Computed values

According to HSE06 hybrid DFT, SnCaSe$_{2}$ (space group R$\bar{3}$m) has a theoretical E$_{gap}$ of 1.44 eV.

At the HSE06 hybrid DFT level, UK$_{2}$RbF$_{6}$ (space group R3) shows a theoretical E$_{gap}$ of 1.57 eV.